Computed values

1. A15 PtNb3 [Pm-3n], lead-on-niobium substitution, 1/24 substitution: r2SCAN meta-GGA substitution energy 1.20 eV
2. orthorhombic lanthanum yttrium lutetium oxide (LaYLu2O6) [Pmn21]: MACE-MPA-0 (machine-learned potential) Voigt–Reuss–Hill shear modulus 69.82 GPa, Hill-averaged Young's modulus 180.4 GPa, highest Γ-point phonon frequency of the simulation cell 609.2 cm⁻¹, formation energy referenced to the Pnma phases of LaLuO3 and YLuO3 1.900 meV atom⁻¹, ν (Hill average) 0.292, polycrystalline P-wave velocity 5.478 km/s
3. hexagonal Hf-Au-In compound HfAuIn [P-6m2], (11-20) facet, film thickness 4.7 Å: r2SCAN meta-GGA electron work function 4.49 eV
4. trigonal indium aluminum arsenide (In3AlAs4) [P3m1], (11-20) facet, film thickness 8.4 Å: HSE06 hybrid DFT calculated band gap 1.91 eV
5. BaAgF5 [P-1], (100) surface, 8.3 Å film: HISS calculated band gap 3.67 eV
6. trigonal Ti-Ta-Ru-Al compound Ti2TaRu6Al3 [P-3m1]: r2SCAN meta-GGA lattice parameter a 4.304 Å, cell parameter along the c axis 10.54 Å, density ρ 9.469 g/cm^3, nearest-neighbor distance averaged over all atoms 2.614 Å, smallest interatomic separation 2.599 Å
7. HfNb11 [Cmmm], (010) surface, 13.9 Å film: HSE06 hybrid DFT average DOS within approximately ±0.2 eV of the Fermi level 1.039 states/eV per atom
8. monoclinic Au2ClF3 [C2]: optB88-vdW volume 17.8 Å^3/atom
9. orthorhombic yttrium silicide (Y3Si) [Pnma], (010) facet, film thickness 4.5 Å: r2SCAN meta-GGA average DOS within approximately ±0.2 eV of the Fermi level 1.412 states/eV per atom
10. monoclinic cesium lithium cadmium oxide (CsLiCd3O4) [Cm], (010) facet, film thickness 5.6 Å: TM E_vac − E_VBM 4.50 eV
11. monoclinic Ti-Nb-W-Al compound TiNbWAl9 [Cm], neutral aluminum vacancy defect (next to 8 Al, 1 Nb and 3 Ti), 36-atom cell, chemical potentials of the pure elements: HSE06 hybrid DFT (remark: doubtful: it includes the strain energy of another functional's geometry) formation energy E_f 2.70 eV
12. hexagonal Sc-Ti compound ScTi3 [P63/mmc], neutral scandium vacancy defect, 24-atom host supercell: DFT (PBEsol) average DOS within approximately ±0.4 eV of the Fermi level 1.415 states/eV per atom
13. trigonal Y-Ir-Pd-Al compound Y3IrPd2Al3 [P31m]: r2SCAN meta-GGA lattice parameter a 7.035 Å, cell parameter along the c axis 4.132 Å
14. zirconium carbide (Zr3C), slab cut parallel to the (11-20) plane, ~8 Å thick, outermost Zr replaced by Ta: r2SCAN meta-GGA average DOS within approximately ±0.2 eV of the Fermi level 1.072 states/eV per atom
15. tetragonal Ti-Ir-Al compound TiIrAl5 [P4/mmm], neutral titanium-on-aluminum antisite defect (11-fold site), 28-atom cell, chemical potentials of the pure elements: TPSS (remark: doubtful: it includes the strain energy of another functional's geometry) formation energy E_f 0.20 eV
16. tetragonal Ca-Cu-Zn compound CaCu4Zn2 [I4/mmm]: PET-OMAD-S (machine-learned potential) heat of formation -0.13 eV/atom
17. Rb2ReFCl5 [I4mm], neutral Rb vacancy, 36-atom cell, from the pure elements: DFT (PBEsol) (remark: doubtful: the cell's symmetry or starting geometry may have kept it from a lower structure) formation energy E_f 3.65 eV
18. monoclinic silver mercury sulfide (AgHgS) [C2/m]: r2SCAN meta-GGA K_0 27 GPa
19. Ti8CN3 [P-4m2], B substituting for N (site 1 of 2), 1 in 6: optPBE-vdW average DOS within approximately ±0.4 eV of the Fermi level 0.660 states/eV per atom
20. tetragonal lithium oxide (Li2O) [P42/mnm], (001) facet, film thickness 18.4 Å: SCAN E_vac − E_VBM 5.16 eV
21. monoclinic Ca-Zn-Al compound Ca2Zn3Al [Cm], (010) facet, film thickness 8.9 Å: MACE-MPA-0 (machine-learned potential) surface energy σ 0.85 J/m^2
22. cubic Nb-Ni-Au compound Nb6NiAu [Pm-3], neutral nickel-on-niobium antisite defect, 32-atom host supercell: HSE06 hybrid DFT average DOS within approximately ±0.4 eV of the Fermi level 0.835 states/eV per atom
23. IrNiCu5 [Cm]: DFT (PBEsol) volume 11.7 Å^3/atom
24. tetragonal In-Bi compound InBi [P4/nmm], phosphorus-on-indium substitution, 1/16 substitution: DFT (PBEsol) average DOS within approximately ±0.4 eV of the Fermi level 0.386 states/eV per atom
25. rocksaline WMgN2: SevenNet-0 (machine-learned potential) volume 9.9 Å^3/atom
26. tetragonal barium magnesium bismuth hydride (BaMgBiH) [P4/nmm], (100) facet, film thickness 4.7 Å: DFT-LDA E_vac − E_VBM 3.36 eV
27. monoclinic VInO4 [C2/m], germanium-on-indium substitution (site 2 of 2), 1/4 substitution: r2SCAN meta-GGA net spin magnetisation per cell 1 Bohr magnetons, maximum local spin moment 0.181 Bohr magnetons
28. Sr-Mg-Ag compound SrMgAg, slab cut parallel to the (100) plane, thickness: approx. 9 Å, indexing: ordered cell, substitution: Cd for outermost Ag: HSE06 hybrid DFT electron work function 3.03 eV
29. tetragonal La-Y-Ga compound La4YGa5 [P4/mmm], (110) facet, film thickness 10.3 Å: TASK average DOS within approximately ±0.2 eV of the Fermi level 0.562 states/eV per atom
30. NbB3 [C2/c]: r2SCAN meta-GGA heat of formation -0.52 eV/atom
31. orthorhombic CrSeBr [Pmmn]: DFT-LDA volume 22.0 Å^3/atom
32. cubic Nb-Ir-Ni compound NbIrNi4 [F-43m], neutral niobium vacancy defect, 24-atom host supercell: r2SCAN meta-GGA average DOS within approximately ±0.4 eV of the Fermi level 1.112 states/eV per atom, spin polarisation near the Fermi level -40.22 %, net spin magnetisation per cell 8.11 Bohr magnetons, maximum local spin moment 0.527 Bohr magnetons